beryllium oxide (11−20) (wurtzite structure) covered by palladium(111)
functional: r2SCAN+rVV10 with HSE06 band edges
n-SBH: 5.62 eV

R32 Ni3S2(10-11) on P42/mnm Ti2N(210)
functional: r2SCAN+rVV10
work of separation W_sep: 3.41 J m⁻²
shortest interatomic distance across the interface: 1.92 Å
contact potential difference V_CPD: 0.592 eV